Calculated properties

* bare (0001)-oriented cobalt surface, C atom (bonded to 3 H and Ga, and to Co of the surface) of intact adsorbed GaMe3, coverage 1.19 per nm²: r2SCAN ΔSCF on r2SCAN+rVV10 geometries (remark: not checked against measurements; at best metastable, as a reacted form is lower) E_B(C 1s) + Φ(adsorbate-free surface) − E_B(C 1s, C bonded to 3 H and Ga in gas-phase GaMe3) -1.59 eV, initial-state part of the C 1s shift (relative to C bonded to 3 H and Ga in gaseous GaMe3, after adding the adsorbate-free surface's work function) 1.33 eV, final-state (screening) part of the C 1s shift (relative to C bonded to 3 H and Ga in gaseous GaMe3, after adding the adsorbate-free surface's work function) -2.92 eV
* hydroxylated monoclinic HfO₂ (-111) facet with 2.3 terminal OH and 2.3 μ-OH groups per nm², C atom (in C12H30N4W; bonded to 3 H and N; C-N 1.47 Å; one of 3 alike) of reacted W(NtBu)2(NMe2)2 (turned into C12H31N4OW (with OH from the slab, on Hf and O)), coverage 0.57 per nm²: PBEsol ΔSCF on r2SCAN+rVV10 geometries (remark: not checked against measurements; other products may be lower) core-level C 1s binding-energy shift relative to C bonded to 3 H and N in gaseous W(NtBu)2(NMe2)2 -0.72 eV
* clean (10-10) surface of GaN, C atom (bonded to 2 O, and to N of the surface) of intact adsorbed CO2, coverage 1.01 per nm²: HSE06 ΔSCF on r2SCAN+rVV10 geometries (remark: not checked against measurements; less sure, as electrons probably drifted into a level that the hole pulls down) ΔE_B(C 1s) relative to C bound to 2 O in CO₂(g) -3.93 eV
* α-cristobalite SiO₂(101) surface with 4.9 single silanol groups per nm², C atom (in C8H19HfN2O2; bonded to 3 H and N; one of 2 alike) of the adsorbed product of the step O-Hf(NEtMe)3* + AcOH → O-Hf(NEtMe)2(OAc)* + HNEtMe (earlier: Hf(NEtMe)4 binds at O-H and loses NEtMe as HNEtMe), coverage 0.61 per nm²: HSE06 ΔSCF on r2SCAN+rVV10 geometries (remark: not checked against measurements; the product may have lower forms) C 1s core-level shift (CLS) vs. C bonded to 3 H and N in gas-phase TEMAH, averaged over 4 such atoms -0.23 eV
* bare (0001)-oriented ruthenium surface, C atom (bonded to H, 2 C and Hf; C-C 1.40 to 1.43 Å, C-Hf 2.50 Å; one of 3 alike) of intact adsorbed Hf(MeCp)2Me(OMe), coverage 0.63 per nm²: PBEsol ΔSCF on r2SCAN+rVV10 geometries (remark: not checked against measurements; partly dissociated, with a bond stretched by over 18%; at best metastable, as a reacted form is lower) core-level C 1s binding-energy shift (relative to C bonded to H, 2 C and Hf in gaseous Hf(MeCp)2Me(OMe), a weighted mean over 8 such atoms, after adding the adsorbate-free surface's work function) -0.22 eV
* (111) surface of iridium with 25% of its fcc hollows occupied by oxygen in a 2×2 superstructure, C atom (bonded to 3 H and O; one of 4 alike) of intact adsorbed Ti(OMe)4, coverage 0.98 per nm²: r2SCAN ΔSCF on r2SCAN+rVV10 geometries (remark: not checked against measurements; a bond of the surface opens) core-level C 1s binding-energy shift (relative to C bonded to 3 H and O in gaseous Ti(OMe)4, after adding the adsorbate-free surface's work function) -0.95 eV, initial-state part of the C 1s shift (relative to C bonded to 3 H and O in gaseous Ti(OMe)4, after adding the adsorbate-free surface's work function) 1.24 eV, final-state (screening) part of the C 1s shift (relative to C bonded to 3 H and O in gaseous Ti(OMe)4, after adding the adsorbate-free surface's work function) -2.19 eV
* gaseous 1-methylcyclopentadiene (MeCpH), C atom (bonded to H and 2 C; C-C 1.35 to 1.50 Å), isolated molecule: all-electron r2SCAN ΔSCF on r2SCAN+rVV10 geometries ΔE_B(C 1s) relative to C bound to 4 H in CH₄(g) -1.14 eV
* bare β-Si3N4(0001), C atom (in C3H7O; bonded to 3 H and C; C-C 1.51 Å) of reacted iPrOH (split into C3H7O (on Si) and H (on N)), coverage 0.67 per nm²: PBEsol ΔSCF on r2SCAN+rVV10 geometries (remark: not checked against measurements; the surface is metastable, as it has a lower form; other products may be lower) core-level C 1s binding-energy shift relative to C bonded to 3 H and C in gaseous iPrOH, a mean over 2 such atoms -1.19 eV
* hydroxylated α-Al₂O₃(1-102) surface with 4.1 terminal and 4.1 bridging OH groups per nm², C atom (in C2H6Al; bonded to 3 H and Al) of reacted AlMe3 (split into C2H6Al (on Al and O) and CH3 (on Al)), coverage 0.82 per nm²: PBEsol ΔSCF on r2SCAN+rVV10 geometries (remark: not checked against measurements; other products may be lower) C 1s CLS (reference: C bonded to 3 H and Al in TMAl gas) -1.01 eV
* bare Ni(111), C atom (in C5MoO5; bonded to O and Mo; one of 2 alike) of reacted Mo(CO)6 (split into C5MoO5 (on Ni) and CO (on Ni)), coverage 1.20 per nm²: PBEsol ΔSCF on r2SCAN+rVV10 geometries (remark: not checked against measurements; other products may be lower) C 1s core-level shift (work function of the adsorbate-free surface added) with respect to C bound to O and Mo in gaseous molybdenum hexacarbonyl -2.51 eV
* hydroxylated anatase TiO2(001), with 4.7 terminal OH per nm², C atom (bonded to 3 H and C; C-C 1.49 Å) of intact adsorbed acetylacetone (enol), coverage 0.78 per nm²: r2SCAN ΔSCF on r2SCAN+rVV10 geometries (remark: not checked against measurements; the real surface's full reconstruction is left out) C 1s binding energy shift relative to C bonded to 3 H and C in gas-phase Hacac (1.50 Å from its heavy neighbor) -0.43 eV, initial-state part of the C 1s shift (relative to C bonded to 3 H and C in gaseous Hacac, 1.50 Å from its heavy neighbour) 0.77 eV, final-state (screening) part of the C 1s shift (relative to C bonded to 3 H and C in gaseous Hacac, 1.50 Å from its heavy neighbour) -1.20 eV
* bare (111)-oriented aluminum surface, C atom (in C6H14N; bonded to 3 H and C; one of 4 alike) of the adsorbed product of the step SiH3(NiPr2) → SiH3* + NiPr2*, coverage 0.91 per nm²: r2SCAN ΔSCF on r2SCAN+rVV10 geometries (remark: not checked against measurements; the product may have lower forms) C 1s binding energy shift with respect to C bound to 3 H and another C in gaseous SiH₃(NiPr₂) (adsorbate-free surface's work function added) -1.63 eV, ΔBE_initial(C 1s) vs C bonded to 3 H and C in gas-phase SiH₃(NiPr₂) (adsorbate-free surface WF added) 0.07 eV, final-state term of the C 1s CLS (ref. C bound to 3 H and C in SiH₃(NiPr₂) gas, adsorbate-free surface WF added) -1.70 eV